DFT results

## RhAu7 [Fm-3m]
r2SCAN+rVV10 results
E_form: 0.07 eV/atom

## Nb36CrSi23 [Pmm2]
DFT (r2SCAN) results
E_form: -0.67 eV/atom

## Ag2PbSeS2 [Cmc21]
HSE06+D3 results
E_form: -0.09 eV/atom

## UMoC2 [Pnma], neutral vacancy on the C sublattice, C-rich conditions
DFT (r2SCAN) results
formation energy: 1.25 eV

## Cu2RhO5 [C2/c]
DFT (r2SCAN) results
cell volume per atom: 10.1 Å3/atom

## MoSI(100) surface [F-43m]
DFT (r2SCAN) results
surface energy: 0.28 J/m2

## CaIrSi3(100) surface [I4mm]
DFT (r2SCAN) results
workfunction: 4.09 eV

## ScMg2Au3(10-13) surface [P-3m1]
DFT (r2SCAN) results
surface energy: 1.08 J/m2

## half-Heusler MgPtSb
DFT (r2SCAN) results
theoretical E_gap: 0.00 eV

## PtTl [P63/mmc]
DFT (r2SCAN) results
cell volume per atom: 21.9 Å3/atom

## Pd2TlTe [Pmma]
r2SCAN+rVV10 results
E_form: -0.32 eV/atom

## Ti6PtSb(201) surface [Pm-3]
DFT (PBEsol) results
surface energy: 2.16 J/m2

## Zr5CuBi3 [P63/mcm]
DFT (r2SCAN) results
E_form: -0.48 eV/atom

## YAgSnSb(102) surface [P4/nmm]
DFT (r2SCAN) results
workfunction: 4.11 eV

## In2SbAs [I-42d]
r2SCAN+rVV10 results
cell volume per atom: 31.2 Å3/atom

## SrBiO3 [P21/c], C at an interstitial site
DFT (r2SCAN) results
binding energy (BE) of one additional C atom: 1.24 eV
change in cell volume induced by one extra carbon atom: 36.0 Å3
change in total magnetization of the cell upon insertion of one C atom: 0.00 μB

## Hg8Cd3MoTe12 [P1]
r2SCAN+rVV10 results
maximum on-site magnetic moment: 2.48 μB
μ0M: 0.00 T
abs(P(EF)): 0.00 %
FM stabilisation energy against the most favourable competing order: -13 meV per magnetic atom

## CdZn4Se4S [Imm2]
r2SCAN+rVV10 results
E_form: -0.82 eV/atom

## MgSO4 [Pnma]
r2SCAN+U, scaled to measurement results
Mn²⁺ emission energy (r2SCAN+U): 1.80 eV

## Zr3Si2(211) surface [P4/mbm]
DFT (r2SCAN) results
workfunction: 3.69 eV

## Sr3Ag2Ga9(011) surface [Immm]
DFT (r2SCAN) results
workfunction: 3.69 eV

## Sc5Sb2 [Cmcm]
r2SCAN+rVV10 results
cell volume per atom: 23.2 Å3/atom

## Na4MgSi2Se6 [C2]
DFT (r2SCAN) results
band gap temperature coefficient near 300 K at fixed lattice (r2SCAN phonons): -1.080 meV/K

## Sb2AsSe2 [C2/m]
r2SCAN+rVV10 results
cell volume per atom: 26.7 Å3/atom

## NiPdPtGe [Fmmm]
DFT (r2SCAN) results
bulk modulus: 198 GPa

## Y2Zr2N3(31-1) surface [C2/m]
DFT (r2SCAN) results
remark: on (31−1), O next to Y and Zr, H to N, Y and Zr
activation barrier Ea for H2O(ads) dissociation calculated with the r2SCAN functional: 0.11 eV

## Ba3Ga4O9(010) surface [P-1]
DFT (r2SCAN) results
surface energy: 0.92 J/m2

## Li24PbMn3Cl32 [I4/mmm]
r2SCAN+U results
E_form: -1.94 eV/atom

## CuAl15Sn8O32 [P1]
DFT (r2SCAN) results
cell volume per atom: 14.0 Å3/atom

## Ba8Sr2Au3IrO16 [Pmm2]
DFT (r2SCAN) results
remark: the magnetic order is undecided
maximum on-site magnetic moment: 0.86 μB
μ0M: 0.05 T

## HfTaAlC [P63mc]
DFT (r2SCAN) results
bulk modulus: 176 GPa

## Pb4TeBr6 [Cm]
r2SCAN+rVV10 results
cell volume per atom: 31.2 Å3/atom